Simulation summary

Calculations on cubic Sr$_{4}$La$_{4}$Al$_{7}$ReO$_{24}$ in P$\bar{4}$3m with DFT (r2SCAN) yield a volume of 11 Å3/atom.

With DFT (r2SCAN), we obtain for trigonal Sc$_{3}$ZrTc$_{8}$ in P3m1 a volume of 17 Å3/atom.